Simulation summary

When a nanosheet of monoclinic TiSbSe<sub>4</sub> in C2/m (1 layer) is calculated with r²SCAN-L, the D(E) averaged from about 0.2 eV below to about 0.2 eV above E<sub>F</sub> is 0.398 states/eV per atom. We ran HSE06 on a substitutional calcium impurity at the barium site (8-fold site) in tetragonal Ba<sub>2</sub>Zr<sub>2</sub>O<sub>5</sub> (barium zirconium oxide) in P4/mmm (1 in 8) (remark: doubtful: the k-points may have missed a band edge, or a crossing of bands) and found that its calculated electronic gap between occupied and empty levels is 0.164 eV. When tetragonal Mg<sub>3</sub>BN<sub>3</sub> in P4/mmm is calculated with HSE06, the calculated band-gap energy is 1.32 eV. We ran HSE06 on tetragonal AlB<sub>4</sub>N<sub>5</sub> in I-4 and found that its calculated widest gap in the density of states around E<sub>F</sub> is 5.303 eV and its calculated electronic gap between occupied and empty levels is 5.303 eV. When a nanosheet of monoclinic Ge<sub>3</sub>S<sub>2</sub>I<sub>2</sub> in C2/m (1 layer) is calculated with GAM (remark: doubtful: it includes the strain energy of another functional's geometry), the heat of formation is -0.21 eV per atom. When a (100) slab of orthorhombic PbTi<sub>2</sub>O<sub>5</sub> (lead titanium oxide) in Pmmn (5.6 Å film) is calculated with HSE12s, the valence band maximum below the vacuum level is 6.13 eV. When a (0001) slab of rhombohedral Ca<sub>2</sub>Pd<sub>6</sub>Si (calcium palladium silicide) in R-3m (10.1 Å film) is calculated with r2SCAN, the D(E) averaged from about 0.2 eV below to about 0.2 eV above E<sub>F</sub> is 0.297 states/eV per atom. When a neutral lead antisite on the tellurium site (site 4 of 4) in monoclinic Pb<sub>5</sub>SnTe<sub>6</sub> (lead tin telluride) in P2/m (24-atom cell, from the pure elements) is calculated with SCAN (remark: doubtful: it includes the strain energy of another functional's geometry), the formation enthalpy is 1.97 eV. When a film with its surfaces parallel to the (110) planes of Mg-Ir-Ag compound Mg<sub>3</sub>Ir<sub>2</sub>Ag (about 11 Å thick (on the ordered crystal's own axes), with Cu for the outermost Ag) is calculated with BEEF-vdW, the D(E) averaged from about 0.2 eV below to about 0.2 eV above E<sub>F</sub> is 0.427 states/eV per atom. We ran r2SCAN on Ta substituting for Hf in HfNiAuAl in P-3m1 (1 in 8) and found that its substitution energy is 1.33 eV. We ran HSE06 on Cs3GaF6 in R-3 and found that its calculated band-gap energy is 8.08 eV. When a substitutional yttrium impurity at the indium site (site 1 of 2) in InSb-IV in Cmcm (1 in 12) is calculated with rMS-RPBEl (remark: doubtful: it includes the strain energy of another functional's geometry), the substitution energy is -1.84 eV. When orthorhombic BaAg<sub>2</sub>SiSe<sub>2</sub>Te<sub>2</sub> in Fmm2 is calculated with SCAN (remark: doubtful: it includes the strain energy of another functional's geometry), the heat of formation is -0.73 eV per atom. We ran rVV10 on monoclinic BSF in P2<sub>1</sub>/m and found that its calculated widest gap in the density of states around E<sub>F</sub> is 2.986 eV and its calculated electronic gap between occupied and empty levels is 2.986 eV. Experiment gives undoped MgTiO3 (R-3) a band gap of 3.7 eV (298 K). We ran TASK on a substitutional bismuth impurity at the titanium site in geikielite (MgTiO<sub>3</sub>) in R-3 (1 in 8) and found that its calculated widest gap in the density of states around E<sub>F</sub> is 1.847 eV and its calculated electronic gap between occupied and empty levels is 0.537 eV. We ran HSE06 on the (11-20) surface of Nb2CSb in R-3m (6.5 Å film) (remark: doubtful: it includes the strain energy of another functional's geometry) and found that its specific surface energy is 2.03 J/m2.